Nb3Mo3AgAl [Pmm2] by TM => DOS within ~0.2 eV of E_F 1.127 states/eV per atom
orthorhombic Nb₂PtSi₂ [Immm] by HSE06 => DOS within ~0.2 eV of E_F 0.274 states/eV per atom, arithmetic mean of the Voigt and Reuss shear moduli 117.1 GPa, aggregate Young's modulus Y (VRH) 299.4 GPa, Poisson's ratio ν_H in the Hill approximation 0.279, longitudinal wave velocity of the polycrystalline aggregate 6.311 km s⁻¹, transverse elastic wave velocity in the polycrystal 3.494 km s⁻¹
orthorhombic Ir₂NiCuAl₄ [Cmmm] by LDA => DOS within ~0.2 eV of E_F 0.302 states/eV per atom
tetragonal Rh₂ZnIn [P4/mmm], +2% biaxial strain parallel to (110), zero out-of-plane strain by PBEsol => DOS within ~0.2 eV of E_F 0.343 states/eV per atom, mean Fermi velocity ⟨v_F⟩ 5.815 10⁵ m/s, energy relative to the unstrained structure 15.00 meV atom⁻¹, average in-plane stress (tensile positive) 7.733 GPa
tetragonal ZrNbAs [I4/mmm] by HISS => DOS within ~0.2 eV of E_F 0.464 states/eV per atom
tetragonal LaCoAl₅ [P4/mmm], P = 6 GPa by r²SCAN => DOS within ~0.2 eV of E_F 0.246 states/eV per atom
orthorhombic WMo₂Al [Ama2] by PBEsol => DOS within ~0.2 eV of E_F 0.441 states/eV per atom, arithmetic mean of the Voigt and Reuss shear moduli 136.9 GPa, aggregate Young's modulus Y (VRH) 347.0 GPa, Poisson's ratio ν_H in the Hill approximation 0.267, longitudinal wave velocity of the polycrystalline aggregate 6.216 km s⁻¹, transverse elastic wave velocity in the polycrystal 3.504 km s⁻¹
trigonal MoHf₂C₃ [P3m1] by r²SCAN => DOS within ~0.2 eV of E_F 0.611 states/eV per atom
orthorhombic Pd₂Cd₅Cu [Cmmm], in the unit cell of Pd₂Cd₅Au by PBEsol => DOS within ~0.2 eV of E_F 0.333 states/eV per atom
tetragonal TaAu₃ [P4/mmm] by LDA => DOS within ~0.2 eV of E_F 0.548 states/eV per atom, mean Fermi velocity ⟨v_F⟩ 6.448 10⁵ m/s
K2MnI5Br [I4mm], on the lattice of Rb2MnI5Br by LDA => DOS within ~0.2 eV of E_F 0.328 states/eV per atom, spin polarisation of the electronic states near the Fermi level 30.20 %, largest local spin magnetic moment μ_spin 3.600 Bohr magnetons
rhombohedral ordered Sn₀.₅Ge₂.₅C [R3m], biaxially strained by -0.75% in the (0001) plane by TM => DOS within ~0.2 eV of E_F 0.098 states/eV per atom
cubic ordered Mg₀.₅Zn₀.₅Ag [Fm3̄m] by WC => DOS within ~0.2 eV of E_F 0.257 states/eV per atom, mean Fermi velocity ⟨v_F⟩ 13.46 10⁵ m/s
HfZr3C [Pm-3m], on the lattice of HfZr3O by r²SCAN => DOS within ~0.2 eV of E_F 1.036 states/eV per atom, Drude ħω_p (rms average over x, y and z) 4.097 eV, ⟨ρλ⟩ (orientational average) 10.88 10⁻¹⁶ Ω m²
tetragonal MgNb₂Rh₃ [P4/mmm] by WC (remark: doubtful: the average over energy may be far from the value at the Fermi level itself, and can even change the other way) => DOS within ~0.2 eV of E_F 0.883 states/eV per atom
GeSiC [Imm2] by vdW-DF-cx => DOS within ~0.2 eV of E_F 0.082 states/eV per atom
hexagonal AgTi [P6̄m2] by PBEsol => DOS within ~0.2 eV of E_F 0.758 states/eV per atom, Drude ħω_p (rms average over x, y and z) 3.083 eV, Drude ħω_p (ab-plane component) 3.442 eV, c-axis unscreened plasma energy 2.193 eV, ⟨ρλ⟩ (orientational average) 18.44 10⁻¹⁶ Ω m², ab-plane ρ × λ 14.67 10⁻¹⁶ Ω m²
tetragonal Mn₅SbTe₂ [I4/mmm] by rVV10 => DOS within ~0.2 eV of E_F 0.481 states/eV per atom, spin polarisation of the electronic states near the Fermi level -53.63 %, arithmetic mean of the Voigt and Reuss shear moduli 32.94 GPa, aggregate Young's modulus Y (VRH) 82.67 GPa, elastic constant C11 132.1 GPa, elastic constant C12 64.91 GPa
hexagonal Hf₄InSnN₂ [P6̄m2] by r2SCAN+SOC => DOS within ~0.2 eV of E_F 0.370 states/eV per atom
cubic La₂RuPd [Fm3̄m] by PBEsol => DOS within ~0.2 eV of E_F 0.627 states/eV per atom, mean Fermi velocity ⟨v_F⟩ 3.499 10⁵ m/s, Drude ħω_p (rms average over x, y and z) 3.288 eV, ⟨ρλ⟩ (orientational average) 20.40 10⁻¹⁶ Ω m²
rock-salt SnAs [Fm-3m], at 3 GPa by PBEsol => DOS within ~0.2 eV of E_F 0.301 states/eV per atom, mean Fermi velocity ⟨v_F⟩ 15.49 10⁵ m/s, arithmetic mean of the Voigt and Reuss shear moduli 38.09 GPa, aggregate Young's modulus Y (VRH) 99.85 GPa, elastic constant C11 192.6 GPa, elastic constant C12 35.56 GPa
cubic Cu₇Ge [Fm3̄m], under +2.25% shear between [110] and [001] by MS2 => DOS within ~0.2 eV of E_F 0.272 states/eV per atom, energy relative to the unstrained structure 1.757 meV atom⁻¹, τ 2.053 GPa
tetragonal TaZnGaGe [I4̄m2] by rMS-RPBEl => DOS within ~0.2 eV of E_F 0.391 states/eV per atom, mean Fermi velocity ⟨v_F⟩ 4.505 10⁵ m/s
orthorhombic TiSi [Cmcm] by rSCAN => DOS within ~0.2 eV of E_F 0.357 states/eV per atom, mean Fermi velocity ⟨v_F⟩ 3.383 10⁵ m/s